Simulation summary

Au2P3 [C2/m], Cu substituting for Au (2-fold site), 1 in 12 | PBE+D3 (remark: doubtful: it includes the strain energy of another functional's geometry) | ΔE_sub 0.01 eV
cubic PdSe2, Au_Pd defect, 1 in 8 | MACE-MPA-0 (machine-learned potential) | ΔE_sub 0.91 eV
tetragonal intermetallic LiAl [I4_1/amd], Mg_Li defect, under -0.75% of biaxial strain in the (001) plane, 1 in 16 | rev-vdW-DF2 (remark: doubtful: it includes the strain energy of another functional's geometry) | ΔE_sub 1.04 eV
rhombohedral BiSbSe2Te [R3m], As_Te defect, 1 in 7 | r2SCAN+D3(BJ) | ΔE_sub 0.85 eV
costibite CoSbS, Ga_Co defect, 1 in 8 | DFT-r2SCAN (remark: doubtful: it includes the strain energy of another functional's geometry) | ΔE_sub 1.20 eV
tetragonal intermetallic AgCuIn4 [I422], Li_Ag defect, 1 in 4 | DFT-PBE | ΔE_sub -0.48 eV
WSeTe [P-6m2], Sc substituting for W (next to 6 Se), 1 in 8 | rev-vdW-DF2 | ΔE_sub -1.19 eV
Zr3ScN4 [Pm-3m], C substituting for N (next to 2 Sc and 4 Zr), 1 in 16 | DFT-PBE | ΔE_sub 1.73 eV
cubic CoNi3Si8 (cobalt nickel silicide) [Pm-3m], Pt_Ni defect, 1 in 6 | DFT-PBE | ΔE_sub 0.12 eV
tetragonal CuO (copper oxide) [P4_2/mmc], In_Cu defect, 1 in 16 | MACE-MPA-0 (machine-learned potential) | ΔE_sub -0.96 eV
Si2CGe [P3m1], Sb substituting for Ge, 1 in 9 | DFT-PBE (remark: doubtful: it includes the strain energy of another functional's geometry) | ΔE_sub 1.62 eV
orthorhombic RuB2, Ni_Ru defect, 1 in 8 | DFT-PBEsol | ΔE_sub 1.46 eV